Calculations on Be at the Zr position (BeZr) in HfZrO4 [P-1, no. 2] (alloy with an ordered atomic arrangement) with hybrid DFT (HSE06) (remark: this charge state isn't settled) yield a shortest Be–O bond length, q = +2 of 1.57 Å, a Be displacement from the ideal lattice site, charge state +2 of 1.12 Å, a shortest Be–O bond length, q = +1 of 1.53 Å, a Be displacement from the ideal lattice site, charge state +1 of 1.24 Å, a shortest Be–O bond length, q = -2 of 1.53 Å and a Be displacement from the ideal lattice site, charge state -2 of 1.05 Å.